Computed values

- a-In-Ga-O (cation ratio In:Ga = 1:1), O atom (bonded to 2 In and 1 Ga; 3.28 Å from the defect) at interstitial H (charge -1; as H on metal; nearest metals Ga at 1.8 Å, In at 2.0 Å, In at 2.7 Å, In at 3.1 Å and In at 3.4 Å): HSE06 on r2SCAN geometries (remark: such values missed their lab check; a learned potential made the glass; usually not the lowest form at this charge; includes a lasting rearrangement of the glass) ¹⁷O quadrupole coupling C_Q (eQV_zz/h) 5.96 MHz
- amorphous InGaZnO4 with a low mass density of 5.53 g cm⁻³, O atom (bonded to 2 In, 1 Ga and 1 Zn; 2.37 Å from the defect) at an O vacancy (charge +2; the missing O was bonded to 3 Ga and 1 Zn; nearest metals Ga at 2.1 Å, Zn at 2.3 Å, Ga at 2.4 Å, Ga at 2.4 Å and Ga at 3.1 Å): LAK on r2SCAN geometries (remark: such values missed their lab check; a learned potential made the glass) ¹⁷O quadrupole coupling C_Q (eQV_zz/h) 3.38 MHz